DFT results

crystal & space group & system & theory & remark & result & measured \\
\hline
Ni6BSi2 & P-62m & -1% biaxial strain in the (0001) plane & PBE+D2 & - & density of states within about 0.2 eV of the Fermi level 0.445 states/eV per atom & - \\
diamond (C) & - & - & GW (G₀W₀@PBE) & - & computed band gap 5.52 eV & band gap 5.5 eV (diamond, 300 K) \\
W3AlC2 & P63/mmc & +0.75% biaxial strain in the (0001) plane & DFT (LDA) & - & lattice constant a 3.042 Å; lattice constant c 18.21 Å; density 13.72 g/cm³; mean distance to the nearest neighbour 2.213 Å; shortest distance from W to its first shell of neighbours 2.081 Å; longest distance from W to its first shell of neighbours 2.167 Å & - \\
ordered GaSe0.5S0.5 & P-6m2 & - & DFT (LDA) & - & volume 22.3 Å³/atom & - \\
ScInNb2S4Se4 & - & sheet, +2% biaxial strain in its plane & DFT-PBEsol & doubtful & density of states within about 0.2 eV of the Fermi level 0.146 states/eV per atom & - \\
ordered Hf0.25Zr0.25Ti0.5O2 & P422 & -1.5% uniaxial strain along [110] & DFT-PBEsol & doubtful & hole mass (harmonic mean over directions) 1.787 m_e & - \\
SiC3 & Imm2 & +2% uniaxial strain along [100] & PBE+D3(BJ) & - & mean electron effective mass 0.41 m_e & - \\
Cd2Zn3O5 & R3m & - & DFT-PBE & - & volume 14.1 Å³/atom & - \\